Calculated properties

PBEsol run on LuLaRu6Sn4 [P6/mmm], at 3 GPa (remark: doubtful) finished: near-Fermi-level density of states (DOS, window half-width ≈ 0.4 eV) = 1.078 states/eV per atom
vdW-DF run on HfTaC2 [P2/m, no. 10], +3.6% uniaxial strain along [100], other dimensions held finished: near-Fermi-level density of states (DOS, window half-width ≈ 0.4 eV) = 0.277 states/eV per atom, strain energy = 24.31 meV atom⁻¹, uniaxial stress (tension positive) = 16.88 GPa
r2SCAN+D3(BJ) run on Sn4S4SeTe3 [Pm, no. 6] finished: near-Fermi-level density of states (DOS, window half-width ≈ 0.4 eV) = 0.239 states/eV per atom
PBEsol run on Pb2Zr2Ni3O8 [I4/mmm, no. 139] finished: near-Fermi-level density of states (DOS, window half-width ≈ 0.4 eV) = 0.299 states/eV per atom, spin polarisation in the vicinity of the Fermi level = -5.03 %, highest spin magnetic moment among all atomic sites = 0.235 μ_B
PBEsol run on Sr3CrN3 [P6_3/m, no. 176], +2% uniaxial strain along [1-100] finished: near-Fermi-level density of states (DOS, window half-width ≈ 0.4 eV) = 0.261 states/eV per atom
optB88-vdW run on Ta2W2S5Se3 [Cm, no. 8], +3% biaxial strain in the (100) plane finished: near-Fermi-level density of states (DOS, window half-width ≈ 0.4 eV) = 0.395 states/eV per atom, strain energy = 26.33 meV atom⁻¹, ⟨σ_∥⟩ (tension positive) = 6.617 GPa
PBEsol run on TaNb5As2P4 [Imm2, no. 44], -1% uniaxial strain along [001] finished: near-Fermi-level density of states (DOS, window half-width ≈ 0.4 eV) = 0.258 states/eV per atom, strain energy = 1.165 meV atom⁻¹, uniaxial stress (tension positive) = -2.042 GPa
LDA run on Pd8Pb3Si [P-6m2], at 4 GPa finished: near-Fermi-level density of states (DOS, window half-width ≈ 0.4 eV) = 0.464 states/eV per atom
PBEsol run on CoP3 skutterudite, -0.75% biaxial strain in the (111) plane (remark: doubtful) finished: near-Fermi-level density of states (DOS, window half-width ≈ 0.4 eV) = 0.057 states/eV per atom
LDA run on AuAg9In2 [Cmmm, no. 65], +1.12% shear strain between [001] and [010] finished: near-Fermi-level density of states (DOS, window half-width ≈ 0.4 eV) = 0.294 states/eV per atom
LDA run on ZrTi6PtSi8 [Pm] finished: near-Fermi-level density of states (DOS, window half-width ≈ 0.4 eV) = 0.532 states/eV per atom
r2SCAN run on tetragonal Pt3Al [P4/mbm, no. 127] finished: near-Fermi-level density of states (DOS, window half-width ≈ 0.4 eV) = 0.499 states/eV per atom
rev-vdW-DF2 run on PbTiCSn [P3m1, no. 156], at 8 GPa finished: near-Fermi-level density of states (DOS, window half-width ≈ 0.4 eV) = 0.561 states/eV per atom
optB88-vdW run on SbGa2N3 [P3m1] finished: near-Fermi-level density of states (DOS, window half-width ≈ 0.4 eV) = 0.183 states/eV per atom
SCAN run on Pb3Nb2SnO9 [Cm, no. 8], on the lattice of Pb3Ti2SnO9 finished: near-Fermi-level density of states (DOS, window half-width ≈ 0.4 eV) = 0.342 states/eV per atom
r2SCAN+D3(BJ) run on klockmannite CuSe [P63/mmc] finished: near-Fermi-level density of states (DOS, window half-width ≈ 0.4 eV) = 0.317 states/eV per atom
PBEsol run on Chevrel-phase Mo6TlS8 finished: near-Fermi-level density of states (DOS, window half-width ≈ 0.4 eV) = 0.546 states/eV per atom
r2SCAN run on ScTi3Al12 [P4mm, no. 99] finished: near-Fermi-level density of states (DOS, window half-width ≈ 0.4 eV) = 0.321 states/eV per atom
PBEsol run on Sn2ZrSiGe4 [Cm, no. 8], Cm order with 0% unlike pairs finished: near-Fermi-level density of states (DOS, window half-width ≈ 0.4 eV) = 0.326 states/eV per atom, total energy with respect to the Pm-ordered phase = -150.0 meV atom⁻¹
PBE+D3(BJ) run on W2MoReSe8 [Pm, no. 6] finished: near-Fermi-level density of states (DOS, window half-width ≈ 0.4 eV) = 0.298 states/eV per atom
PBEsol run on HfMo5N6 [C2/m, no. 12] finished: near-Fermi-level density of states (DOS, window half-width ≈ 0.4 eV) = 0.371 states/eV per atom
PBEsol run on Mn3NiCu2Al6 [P2/m, no. 10], at 6 GPa finished: near-Fermi-level density of states (DOS, window half-width ≈ 0.4 eV) = 0.468 states/eV per atom, spin polarisation in the vicinity of the Fermi level = -21.79 %, highest spin magnetic moment among all atomic sites = 1.999 μ_B
vdW-DF-cx run on Sn4Si4C5Ge3 [P3m1, no. 156], +2.25% biaxial strain in the (10-10) plane finished: near-Fermi-level density of states (DOS, window half-width ≈ 0.4 eV) = 0.146 states/eV per atom
PBE run on Pt5Ni3Ge2Si6 [Pm], -1.2% uniaxial strain along [100] finished: near-Fermi-level density of states (DOS, window half-width ≈ 0.4 eV) = 0.284 states/eV per atom, strain energy = 1.056 meV atom⁻¹, uniaxial stress (tension positive) = -1.944 GPa
PBE run on Al4ZrC4 [P-3m1, no. 164], at 16 GPa finished: near-Fermi-level density of states (DOS, window half-width ≈ 0.4 eV) = 0.120 states/eV per atom
PBEsol run on Ta5HfC3Si3 [Cm] finished: near-Fermi-level density of states (DOS, window half-width ≈ 0.4 eV) = 0.401 states/eV per atom
r2SCAN+SOC run on Hf2Ti5IrSi8 [Pm], +2.4% biaxial strain in the (010) plane finished: near-Fermi-level density of states (DOS, window half-width ≈ 0.4 eV) = 0.466 states/eV per atom
LDA run on GdFeO3-type BiNiO3, +3% biaxial strain in the (001) plane, other dimensions held finished: near-Fermi-level density of states (DOS, window half-width ≈ 0.4 eV) = 0.516 states/eV per atom, ⟨σ_∥⟩ (tension positive) = 11.24 GPa
r2SCAN run on MnFe2Pd3Ni6 [Pmm2, no. 25], +2.4% biaxial strain in the (001) plane finished: near-Fermi-level density of states (DOS, window half-width ≈ 0.4 eV) = 0.556 states/eV per atom, spin polarisation in the vicinity of the Fermi level = -49.53 %, highest spin magnetic moment among all atomic sites = 3.789 μ_B
LDA+U run on cubic NiRh2O4 (remark: not the ground state) finished: near-Fermi-level density of states (DOS, window half-width ≈ 0.4 eV) = 0.609 states/eV per atom, highest spin magnetic moment among all atomic sites = 1.500 μ_B
rev-vdW-DF2 run on NbW3S8 [Imm2], -1% biaxial strain in the (010) plane finished: near-Fermi-level density of states (DOS, window half-width ≈ 0.4 eV) = 0.285 states/eV per atom, strain energy = 3.430 meV atom⁻¹, ⟨σ_∥⟩ (tension positive) = -2.862 GPa
PBEsol run on InGa5N3Sb3 [Cm, no. 8] finished: near-Fermi-level density of states (DOS, window half-width ≈ 0.4 eV) = 0.213 states/eV per atom